{"compound": "Au6 In1", "space_group": "P4/mmm, #123", "system": "point defect Ga_In, site fraction 1/4", "method": "r²SCAN", "substitution energy E_sub [eV]": 0.30}
{"compound": "C2 U1 W1", "space_group": "Pnma, #62", "system": "(001) facet, 16.5-Å-thick slab", "method": "r2SCAN+SOC", "workfunction [eV]": 4.86}